Relaxed structures from a DFT study of interstitial H near the interface of SiO2 on the polar faces of Al0.25Ga0.75N

They can include metastable forms and reference structures, such as a clean host or a free molecule. Learned potentials proposed many of the starting structures, and made any amorphous part.

A periodic cell (Al40Ga118H13N150O146Si66, charge +1), relaxed in HSE06:
533
Lattice="11.0371 11.4701 0 -11.9201 11.4701 0 0.8757 -0.6175 24.9292" pbc="T T T"
N -2.974 7.171 0.478
N -9.165 8.829 0.478
N 2.305 8.833 0.46
N -3.433 18.641 0.528
N -6.847 11.059 0.604
N 4.628 11.065 0.607
N -2.065 4.148 0.696
N 3.3 5.708 0.736
N 0.172 6.436 0.723
N -6.05 7.928 0.705
N 5.417 7.935 0.711
N -2.51 15.626 0.704
N 2.86 17.183 0.74
N -0.274 17.913 0.73
N -5.678 16.357 0.764
N 5.803 16.359 0.757
N 1.043 3.384 0.867
N -0.715 9.56 0.853
N -3.687 10.319 0.86
N 7.788 10.326 0.888
N -10.024 11.882 0.892
N 1.45 11.885 0.884
N -1.54 12.603 0.943
N -4.687 13.372 0.885
N 6.791 13.372 0.887
N 0.601 14.863 0.867
N -1.159 21.027 0.873
N -1.098 1.125 0.95
N -7.779 14.154 0.966
N 3.701 14.161 0.963
Ga -3.44 5.402 1.244
Ga -1.175 7.707 1.229
Ga -7.373 9.297 1.232
Ga 4.095 9.303 1.23
Ga -0.315 4.69 1.349
Ga 1.931 7.029 1.276
Ga -4.247 8.505 1.304
Ga 7.217 8.514 1.33
Al -10.416 10.059 1.292
Al 1.062 10.063 1.284
Ga -8.163 12.31 1.332
Ga 3.311 12.317 1.326
Ga -3.889 16.868 1.271
Ga 1.488 18.498 1.287
Ga -1.622 19.177 1.256
Ga -2.456 2.387 1.42
Ga 2.797 3.964 1.436
Al 5.024 6.17 1.388
Al -1.981 10.853 1.438
Ga -5.119 11.551 1.357
Ga 6.353 11.555 1.371
Ga -2.898 13.862 1.417
Ga 2.356 15.439 1.438
Ga -0.758 16.166 1.355
Al 4.586 17.639 1.387
Al 0.602 1.647 1.473
Al 9.496 10.85 1.462
Al 0.159 13.124 1.467
Ga -6.006 14.635 1.511
Ga 5.475 14.637 1.51
N -3.426 5.444 3.238
N -1.187 7.717 3.211
N -7.355 9.226 3.237
N 4.12 9.228 3.233
N 1.119 9.982 3.204
N -1.631 19.188 3.237
N 0.676 21.448 3.218
N 0.641 1.638 3.338
N -0.294 4.684 3.296
N 5.02 6.217 3.289
N 1.988 7.011 3.263
N -4.302 8.479 3.258
N 7.172 8.483 3.278
N -2.015 10.794 3.312
N 9.462 10.79 3.337
N -5.132 11.557 3.311
N 6.345 11.557 3.322
N -8.178 12.32 3.307
N 3.3 12.326 3.298
N 0.2 13.116 3.331
N -0.735 16.162 3.301
N -3.871 16.917 3.259
N 4.579 17.686 3.291
N 1.545 18.483 3.275
N 2.822 3.993 3.371
N -2.93 13.877 3.361
N 8.549 13.87 3.365
N -5.998 14.674 3.424
N 5.481 14.671 3.422
N 2.381 15.466 3.373
Ga -2.072 4.206 3.926
Al 3.277 5.747 3.91
Ga 0.182 6.478 3.869
Ga -2.945 7.215 3.88
Al -6.037 7.987 3.867
Al 5.435 7.988 3.871
Al 2.399 8.758 3.884
Ga -0.678 9.498 3.854
Ga -3.798 10.273 3.902
Ga 7.674 10.272 3.927
Ga -6.887 11.015 3.927
Ga 4.585 11.019 3.926
Ga -9.956 11.792 3.883
Ga 1.523 11.797 3.875
Ga -1.579 12.594 3.928
Ga 9.899 12.59 3.942
Ga -2.511 15.682 3.934
Al -5.586 16.445 3.926
Al 5.898 16.441 3.915
Al 2.833 17.217 3.916
Ga -0.26 17.95 3.889
Ga -3.393 18.689 3.904
Al 1.961 20.227 3.894
Ga -1.119 20.967 3.88
Ga 1.046 3.431 3.951
Ga -4.694 13.344 3.966
Ga 6.783 13.341 3.975
Ga -7.783 14.123 3.951
Ga 3.694 14.124 3.954
Ga 0.603 14.908 3.953
N 3.255 5.753 5.814
N 0.211 6.444 5.846
N -2.925 7.235 5.833
N -6.039 8.024 5.787
N 5.434 8.025 5.784
N 2.426 8.737 5.813
N -0.678 9.509 5.805
N -9.962 11.803 5.835
N 1.518 11.811 5.821
N -5.573 16.443 5.823
N 5.911 16.434 5.811
N 2.807 17.225 5.821
N 1.991 20.209 5.828
N -1.118 20.979 5.837
N 1.017 3.435 5.886
N -2.016 4.206 5.877
N -3.826 10.31 5.861
N 7.646 10.306 5.891
N -6.857 11.003 5.903
N 4.616 11.007 5.892
N -1.577 12.585 5.866
N 9.902 12.577 5.885
N -4.706 13.312 5.902
N 6.772 13.306 5.912
N -7.785 14.117 5.893
N 3.69 14.119 5.896
N 0.573 14.916 5.885
N -2.453 15.69 5.883
N -0.228 17.922 5.868
N -3.374 18.715 5.859
Ga 2.802 3.958 6.449
Al -0.273 4.691 6.446
Al 1.951 6.98 6.414
Ga -1.146 7.738 6.439
Al 4.164 9.253 6.45
Ga 1.081 10.034 6.443
Ga -2.018 10.78 6.432
Ga -2.915 13.873 6.446
Al 1.511 18.457 6.435
Ga 0.643 1.615 6.477
Ga -3.376 5.459 6.505
Ga 5.032 6.247 6.496
Ga -4.261 8.505 6.458
Ga 7.194 8.5 6.493
Al -7.311 9.248 6.46
Ga 9.454 10.775 6.458
Al -5.121 11.559 6.464
Al 6.34 11.555 6.482
Ga -8.203 12.311 6.473
Ga 3.275 12.308 6.48
Ga 0.202 13.094 6.466
Ga 8.56 13.862 6.457
Ga -6 14.657 6.482
Ga 5.476 14.652 6.483
Ga 2.355 15.427 6.461
Al -0.711 16.168 6.467
Ga -3.819 16.933 6.521
Ga 4.592 17.702 6.476
Ga -1.593 19.204 6.467
Ga 0.646 21.497 6.466
N -0.27 4.659 8.333
N 1.959 6.958 8.32
N 1.523 18.45 8.35
N 0.685 1.566 8.436
N 2.833 3.918 8.387
N -1.161 7.763 8.387
N -4.277 8.478 8.417
N -7.26 9.223 8.408
N 4.207 9.231 8.366
N -10.366 10.086 8.445
N 1.1 10.097 8.409
N -2.001 10.768 8.374
N 9.466 10.761 8.413
N -5.112 11.583 8.362
N 6.335 11.575 8.382
N -8.227 12.354 8.433
N 3.251 12.352 8.438
N 0.24 13.052 8.41
N 8.561 13.843 8.386
N -2.917 13.867 8.366
N -6.03 14.697 8.439
N 5.45 14.686 8.441
N 2.387 15.392 8.4
N -0.704 16.142 8.358
N -1.612 19.226 8.416
N -3.415 5.436 8.464
N 5.085 6.245 8.492
N 7.156 8.472 8.46
N -3.861 16.914 8.477
N 4.65 17.687 8.462
Ga 0.152 6.456 8.922
Ga 2.408 8.761 8.902
Ga -1.579 12.587 8.934
Al -7.779 14.148 8.927
Al 3.695 14.143 8.932
Ga 1.061 3.393 9.021
Ga -2.036 4.159 9.006
Ga 3.305 5.683 9.018
Ga -0.656 9.528 9.042
Ga -3.782 10.279 8.97
Ga 7.659 10.271 8.976
Ga 4.577 11.04 9.026
Ga -6.868 11.076 8.971
Ga 9.901 12.577 8.958
Ga -4.679 13.389 9.01
Ga 6.784 13.371 9.02
Ga -2.476 15.64 9.022
Ga 2.862 17.156 9.028
Ga -0.283 17.932 8.966
Ga 1.967 20.229 8.961
Ga -2.914 7.231 9.079
Al -5.962 7.956 9.055
Al 5.445 8.002 9.147
Al -9.927 11.827 9.076
Al 1.536 11.84 9.053
Ga 0.613 14.854 9.055
Al -5.579 16.422 9.13
Al 5.906 16.404 9.121
Ga -3.383 18.708 9.108
Ga -1.096 20.983 9.06
N 0.192 6.474 10.85
N 2.385 8.684 10.833
N -1.601 12.608 10.833
N -7.812 14.188 10.759
N 3.664 14.192 10.766
N -2.016 4.087 10.918
N -3.734 10.29 10.899
N 7.696 10.282 10.907
N 9.904 12.579 10.899
N -2.461 15.58 10.936
N -0.226 17.976 10.892
N 1.012 3.309 10.978
N 3.23 5.716 11.003
N -2.88 7.226 11.021
N -5.985 8.003 11.011
N -0.606 9.565 11.042
N -6.883 11.039 10.972
N 4.549 11.021 11.023
N 1.564 11.86 11.01
N -4.643 13.391 10.963
N 6.835 13.374 10.977
N 0.563 14.766 11.013
N 2.8 17.197 11.003
N -3.365 18.716 11.049
N 2.02 20.186 10.98
N -1.045 21.029 11.048
Al 1.909 6.952 11.15
N 5.365 8.076 11.144
N -9.902 11.853 11.05
N -5.595 16.402 11.094
N 5.898 16.384 11.089
Al -7.279 9.269 11.264
Ga 9.459 10.783 11.335
Al 1.494 18.434 11.255
Ga -1.977 10.839 11.411
Al 0.592 1.552 11.49
Ga -0.261 4.677 11.511
Ga -5.057 11.59 11.515
Ga 6.366 11.575 11.534
Ga -8.071 12.471 11.521
Ga 3.373 12.472 11.509
Al -2.875 13.838 11.548
Al 8.595 13.834 11.54
Ga -0.699 16.149 11.541
Ga 2.782 3.892 11.629
Ga -3.294 5.398 11.63
Al 3.958 9.326 11.633
Ga 1.207 10.047 11.593
Al 0.103 12.979 11.584
Ga 5.39 14.538 11.569
Ga -6.083 14.552 11.556
Ga 2.332 15.358 11.637
Ga -1.096 7.732 11.717
Ga -4.167 8.53 11.66
Ga 7.235 8.534 11.702
Ga -10.291 10.031 11.717
Ga -3.749 16.876 11.652
Ga -1.565 19.202 11.748
Ga 4.988 6.216 11.803
Ga 4.566 17.669 11.775
O -6.897 13.438 13.011
O 4.581 13.442 13.025
O 2.61 9.731 13.085
O -0.321 12.226 13.129
H 2.799 3.768 13.153
H -0.895 7.852 13.237
O -2.623 13.522 13.227
O 8.916 13.586 13.232
H 2.4 15.292 13.161
O 0.217 0.933 13.253
O -0.109 5.122 13.256
O -2.797 5.221 13.349
O -5.03 11.373 13.276
O 6.549 11.456 13.303
O -0.583 16.655 13.271
H -1.405 19.349 13.267
O -4.017 8.887 13.434
O -3.275 16.721 13.377
O 7.499 8.947 13.467
O -9.758 9.938 13.489
O 4.95 6.068 13.632
O 4.474 17.635 13.6
H 0.914 0.512 13.78
O -2.525 10.996 13.983
O 9.043 11.042 13.998
Si -1.697 12.45 13.991
Si -4.092 10.359 14.084
Si 7.458 10.417 14.103
Si 9.713 12.528 14.088
Si -1.419 5.233 14.17
Si -1.891 16.724 14.195
O 2.67 19.274 14.437
O 3.239 7.715 14.626
Si -6.79 13.741 14.627
Si 4.696 13.773 14.632
Si -8.842 9.342 14.693
Si 2.942 9.291 14.666
O -7.473 10.222 14.732
O 5.889 14.9 14.716
O -5.631 14.894 14.757
O 4.311 10.102 14.856
Si 3.562 17.961 14.89
Si 4.1 6.375 14.966
O -1.422 6.547 15.144
O -8.276 14.181 15.112
O 3.244 14.275 15.133
O -1.365 3.999 15.208
O 2.959 5.239 15.226
O -1.817 15.473 15.201
O 2.461 16.788 15.168
O -1.903 18.032 15.184
O -0.831 1.489 15.543
O -4.879 10.31 15.517
O -6.394 12.481 15.533
O -1.269 12.936 15.467
O 6.801 10.47 15.589
O 5.085 12.518 15.56
O 0.663 14.761 15.644
O 1.107 3.272 15.727
Si 2.653 3.77 15.827
O -3.809 5.648 15.802
O 1.846 9.563 15.814
Si -6.386 10.881 15.759
Si 2.182 15.311 15.784
Si 5.265 10.942 15.85
O -4.247 17.077 15.883
Si -0.891 14.436 15.985
Si -4.875 15.561 16.044
Si 6.586 15.619 16.003
Si -0.455 3.012 16.06
O -9.609 9.421 16.097
Si -2.599 6.692 16.226
O -6.602 6.715 16.285
Si -3.049 18.143 16.299
O 4.977 6.587 16.35
O -2.88 8.289 16.435
O 8.565 8.269 16.555
O -0.589 9.661 16.59
O -3.845 14.501 16.685
O 7.591 14.564 16.707
O -1.063 21.099 16.71
O 5.355 15.855 17.027
Si 0.918 9.402 17.15
O -6.062 15.745 17.133
Si -2.048 9.414 17.267
O -6.9 10.546 17.253
O 4.744 10.572 17.323
Si 0.416 20.808 17.336
O 2.959 3.795 17.386
Si 9.397 9.395 17.387
O 2.429 15.375 17.354
O -2.927 10.757 17.496
O -1.364 14.521 17.546
O -0.969 3.113 17.597
O 8.56 10.768 17.62
Si 5.017 17.337 17.587
Si 5.522 5.761 17.675
O -2.126 6.187 17.69
O -2.531 17.643 17.749
O 1.03 7.938 17.884
Si -2.925 14.429 18.027
Si -2.543 3.021 18.061
O 0.487 19.35 18.06
O 1.357 10.541 18.235
O -4.671 6.352 18.404
O -10.195 10.502 18.393
O 6.852 6.266 18.5
O 4.33 5.623 18.748
O 3.855 17.165 18.688
Si 3.069 4.604 18.761
O -1.661 8.947 18.773
Si -6.699 10.987 18.801
Si -3.564 11.487 18.82
O -3.17 13.041 18.786
O 8.288 13.097 18.823
Si 2.626 16.106 18.755
Si -3.178 5.83 18.87
Si 4.841 10.996 18.881
O -5.141 11.323 18.941
Si 7.946 11.53 18.934
Si -3.561 17.225 18.927
O -2.13 20.422 18.898
O -3.048 4.216 19.042
O 1.758 5.534 18.954
O -3.411 15.612 19.038
O 6.38 11.344 19.113
O -7.532 12.355 19.09
O 3.995 12.36 19.102
O 1.318 16.983 19.113
Si 1.307 7.062 19.248
Si 0.862 18.505 19.403
O 3.297 3.412 19.813
O -7.132 9.733 19.756
O 4.352 9.727 19.777
Si 1.161 11.097 19.762
O 2.942 14.886 19.752
Si -10.325 11.082 19.908
O 2.527 7.79 20.011
O 1.619 12.634 19.982
O 2.036 1.157 20.068
Si -1.623 9.869 20.114
O -2.943 10.78 20.143
Si -8.397 13.308 20.095
Si 3.103 13.316 20.071
O 2.096 19.274 20.098
O -2.684 6.545 20.225
O -0.002 6.907 20.21
Si 9.845 9.862 20.247
O -0.386 10.901 20.155
O 8.586 10.856 20.261
O -3.084 17.919 20.299
O 11.113 10.847 20.371
O -0.419 18.359 20.391
Si 3.182 9.09 20.707
Si -8.254 9.108 20.754
O 2.037 10.229 20.804
O -9.377 10.258 20.917
Si -1.391 7.151 20.996
Si -1.844 18.588 21.097
O -1.545 8.745 21.255
O -2.064 20.174 21.353
O -7.578 13.357 21.483
O 3.871 13.356 21.49
O -6.115 11.222 22.092
O 5.352 11.227 22.095
O 3.598 8.649 22.218
O -7.824 8.671 22.266
O -1.445 6.47 22.495
Si -6.677 12.631 22.587
Si 4.792 12.638 22.586
O -1.887 17.929 22.599
O 5.361 4.214 23.234
O -5.327 8.64 23.191
O 6.108 8.643 23.187
O 4.922 15.691 23.234
O -0.018 4.312 23.293
O 1.55 7.311 23.276
O -0.448 15.772 23.303
O 1.141 18.776 23.277
O -1.248 1.917 23.394
O -2.696 4.094 23.405
O 2.762 4.692 23.364
O 7.37 6.25 23.434
O -4.088 6.257 23.41
O -5.496 13.42 23.376
O -1.702 13.397 23.399
O 5.979 13.425 23.365
O -3.141 15.574 23.417
O 2.323 16.164 23.372
O 1.554 0.855 23.532
Ga -5.451 10.382 23.532
Ga 6.019 10.386 23.535
O 1.115 12.343 23.526
O 4.656 6.622 23.571
O -2.742 8.332 23.585
O 8.683 8.321 23.648
Si 2.703 8.372 23.561
O -1.134 10.347 23.646
O -3.706 10.909 23.595
O 7.765 10.902 23.608
O 4.227 18.095 23.573
Si 2.286 19.838 23.582
Ga 1.205 5.566 23.696
Si -2.53 6.745 23.665
O -9.454 9.845 23.731
O 2.026 9.861 23.702
O 10.333 10.328 23.661
O -7.787 12.118 23.733
O 3.69 12.127 23.74
Ga -4.904 15.189 23.736
Ga 6.576 15.189 23.73
Ga 0.764 17.04 23.701
Si -3.001 18.206 23.73
Si -1.262 3.46 23.808
Si -1.706 14.94 23.815
Ga -0.192 0.574 23.895
Si 4.209 5.078 23.863
Si -5.33 7.238 23.86
Si 6.131 7.244 23.865
Ga -0.632 12.063 23.889
Si 3.77 16.553 23.867
Si 8.86 9.85 24.049
Si -2.605 9.855 24.019
Si -9.188 11.404 24.06
Si 2.287 11.414 24.055
H 1.947 2.744 24.773
H 0.109 9.042 24.763
H -3.846 12.725 24.79
H 7.633 12.72 24.793
H 1.505 14.229 24.773
H -0.339 20.508 24.783
H -6.805 13.565 24.882
H 4.671 13.576 24.879
